Simulation summary

compound & system & functional & remark & ΔE_seg referenced to the film's central layers (negative if exothermic) [eV per La] \\
\hline
free-standing (001) slab of polar orthorhombic (Pca21) HfO₂ with 6 cation layers & polar axis c, 1×2 cell, with 2 × (OH⁻ added on the positive face and H⁺ added on the negative face), doped with 2 La for Hf and 1 O vacancy per 52 Å² cell, dopants in the outermost cation layer at the polarization's negative face & one-shot HSE06 on r2SCAN+rVV10 orbitals and geometries & the same calculation in r2SCAN+rVV10 missed its lab check; includes a lasting rearrangement of the host; the doped film is only metastable with the dopants in the middle & -0.963 \\